[HSE06 hybrid DFT] Ga on In's site with added H near the interface of amorphous HfO2 on amorphous In2O3, 3.1 Å into the amorphous In2O3 from interface 1 (remark: one site in one model; the glass itself may hold the carrier; this method missed its lab check): (+3/+1) charge transition level above the a-In2O3 VBM = 1.46 eV